SiO₂ in No. 152, brittle cleavage parallel to the (011̄1) crystallographic plane, low-quartz structure, two oxygen-terminated surfaces formed by separating planes initially 0.94 Å apart by r²SCAN (remark: the indices depend on the axes' setting, which may be turned 180° about c from the usual one; on a k-mesh that may miss the band edges) → theoretical band gap at large rigid separation 0.00 eV
RuO₂ in No. 136, Heᵢ migration, ∥ [001], fastest axis by RPBE + harmonic transition-state theory on rescaled r2SCAN geometries and vibrations (remark: not checked against measurements; run without spin, though r2SCAN would give the crystal moments; rough, as the barrier is comparable to kT) → common logarithm of the diffusion constant in m² s⁻¹ at 100 °C -7.5, common logarithm of the diffusion constant in m² s⁻¹ at 400 °C -7.2, common logarithm of the diffusion constant in m² s⁻¹ at 800 °C -7.1, effective activation energy of diffusivity, −k_B d(ln D)/d(1/T), at 400 °C 0.05 eV, log10 D_0 (D_0 in m²/s, T = 400 °C) -6.8
SiHI₂ adsorbed on the silicon-terminated (112) face of tetragonal WSi₂ already covered with 12.9 oxygen atoms per square nanometer, supercell area of 1.24 nm² by r2SCAN+rVV10//rev-vdW-DF2 (remark: the same calculation in rev-vdW-DF2 missed its lab check on clean surfaces; the surface itself rearranges; may include a further rebuilding of the surface) → formation energy relative to HI(g), SiH₄(g) and H₂(g) -2.03 eV
aqueous [Sc(C5H7O2)(OH)(H2O)3]⁺, octahedral, singlet, ligand bound by 2 carbonyl O; ligand, in any protonation state: acetylacetonate by ωB97M-V/SMD//B3LYP-D4 with no outer waters → bond order (Wiberg) between Sc and the ligand carbonyl O 0.47, Wiberg bond order of the Sc–hydroxide bond 0.86, smallest WBI between Sc and a coordinated water molecule 0.28, maximum Sc–OH₂ Wiberg bond index 0.32
clean (100) surface of germanium with p(2×2) ordering of buckled dimers, C atom (bonded to 2 H, C and Ga; C-C 1.53 Å, C-Ga 1.98 Å; one of 2 alike) of intact adsorbed GaEt3, adsorption density 0.78 nm⁻² by HSE06 ΔSCF on r2SCAN+rVV10 geometries (remark: its lab check passed, but had no case like this; at best metastable, as a reacted form is lower) → binding energy E_b of the carbon 1s level with respect to the vacuum level of the surface without adsorbates (calibrated to one measured line) 288.03 eV
N diffusion along the Σ9 (114)[11̄0] STGB in bcc Mo by RPBE (remark: the same calculation in r2SCAN missed its lab check) → energy barrier for interstitial nitrogen migration parallel to [11̄0] 1.16 eV, energy barrier for interstitial nitrogen migration parallel to [221̄] 2.60 eV
Cl-doped amorphous Ga-Zn-O (one Cl_O, Ga:Zn = 1:2), averaged over sites, Fermi level at E_C, chemical potentials from ½Cl₂ and ½O₂ by HSE06 (relaxed in HSE06) (remark: a learned potential made the glass; not checked against measurements) → formation energy in charge state +1 1.95 eV
thermal ALD of cobalt on a Co(0001) surface from Co(tmeda)Cl₂ (tmeda = N,N,N',N'-tetramethylethylenediamine) followed by Al(CH₃)₃, doses: 10 Pa for 2 s then 100 Pa for 10 s, with 5 s purges, tmeda: tetramethylethylenediamine by a mean-field microkinetic model on optB88-vdW//rev-vdW-DF2 (worse than guessing on published processes) (remark: this model missed its lab check; the model has no sink for the precursor's carbon, so any that stays limits growth; saturation is unsure, as dense layers rebuild the surface; no growth of Co, with solid C favoured; that may be false, as this functional puts deposition too far uphill) → net Co growth per cycle at 100 °C 0.00 atoms/nm², net Co growth per cycle at 200 °C 0.00 atoms/nm², net Co growth per cycle at 300 °C 0.00 atoms/nm², net Co growth per cycle at 400 °C 0.019 atoms/nm²
amorphous InGaO_x (In/Ga = 1/1), In atom (neighbours O at 2.07, 2.13, 2.14, 2.18, 2.22 and 2.45 Å; nearest metal Ga at 2.99 Å), defect-free, melt-quenched sample 7 by HSE06 ΔSCF on r2SCAN geometries (remark: not checked against measurements; a learned potential made the glass) → ΔE_B(In 3d) with respect to the pristine-film In average -0.20 eV
(110) surface of aluminum, initially bare, with 4.4 bromine atoms added per square nanometer, recoil ejection of Br from the surface, kick along the outward normal to the Br atom, which has 1 Br-Al bond to the surface and is outermost, 0.90 nm² cell at 0 K, one trajectory after a recoil of 3.873 eV, the departing fragment being the kicked atoms with any ligands that hung on them, less any that have broken away by r2SCAN molecular dynamics → retarding force on the leaving fragment at 17.29 fs 1.78 eV/Å, retarding force on the leaving fragment at 38.02 fs 1.76 eV/Å, retarding force on the leaving fragment at 61.34 fs 1.77 eV/Å, retarding force on the leaving fragment at 95.81 fs 2.00 eV/Å, retarding force on the leaving fragment at 149.57 fs -1.87 eV/Å, retarding force on the leaving fragment at 180.74 fs 1.99 eV/Å
Ir(111) (clean), band of the Ru-O stretch of O bonded to Ru (one mode per cell) at the reacting site after the step RuO4 → RuO3* + O*, 1.0 nm² surface cell by GGA-PBEsol (remark: such values missed their lab check in r2SCAN+rVV10; the product may have lower forms) → harmonic vibrational wavenumber ν̃ 954 cm⁻¹
gaseous SiH3NHC(CH3)3 by ωB97X-D3(BJ) → molecular dipole moment 1.41 D